When interstitial-type O defect near the boundary of non-crystalline SiO<sub>2</sub> on non-crystalline InGaZnO<sub>4</sub> (host a-SiO<sub>2</sub>, depth from interface 2: 1.6 Å, bonded neighbors: 2 O at q = +2, 2 Si at q = -2) is calculated with DFT-HSE06 (remark: one site in one model; the defect moves or rebonds away from this site; not converged with the cell's size; this method missed its lab check), the E(0/-2) − E<sub>V</sub>, with E<sub>V</sub> of amorphous InGaZnO<sub>4</sub> is 2.18 eV, the trap depth below the conduction band of amorphous InGaZnO<sub>4</sub>, 0/-2 transition is 0.44 eV, the E(0/-2) − E<sub>V</sub>, with E<sub>V</sub> of amorphous SiO<sub>2</sub> is 3.23 eV and the trap depth below the conduction band of amorphous SiO<sub>2</sub>, 0/-2 transition is 4.24 eV. We ran scalar-relativistic r2SCAN on a free pair of neutral manganese and osmium atoms (lowest-energy state found, with respect to the isolated atoms) (remark: not checked against measurements; lacks spin-orbit coupling, which matters here) and found that its pair potential V(r) at r = 1.6 Å is 2.189 eV, its pair potential V(r) at r = 1.8 Å is -0.557 eV and its pair potential V(r) at r = 2 Å is -1.623 eV.